{"formula": "Te2MoO9", "sg": "P-3m1, No. 164", "case": "under 10 GPa pressure", "xc": "PBE", "calculated band gap [eV]": 0.74}